| compound | system | method | remark | C_Q(¹⁷O) [MHz] | asymmetry ηQ of the quadrupole coupling tensor |
|---|---|---|---|---|---|
| low-density a-InGaZnO4 (ρ = 5.53 g/cm³) | O atom (bonded to 1 In, 1 Ga and 1 Zn at 1.84 to 2.15 Å), quenched, defect-free, sample ID 4 | r²SCAN | such values missed their lab check; a learned potential made the glass | 5.62 | 0.47 |